Simulation summary

According to LDA, Bi$_7$Sb [R3m] (remark: doubtful: it includes the strain energy of another functional's geometry) has an energy of mixing from Bi and Sb in the R-3m structure of 2.809 meV/atom.